At the PET-MAD-S 1.6+D3(BJ) (machine-learned potential) level, At4 La4 S3 Se1 (Cm, no. 8) shows a bulk modulus of 21 GPa.
At the PBEsol level, Cd1 Ge1 Li2 Se2 Te2 (Fmm2, no. 42) shows a bulk modulus of 32 GPa.
At the PET-MAD-S 1.6 (machine-learned potential) level, Ta2WNb3 intermetallic (Amm2, no. 38) shows a bulk modulus of 132 GPa.
According to PET-OMAD-S (machine-learned potential), CaPtCu4 intermetallic (P-6m2, no. 187) has a bulk modulus of 114 GPa.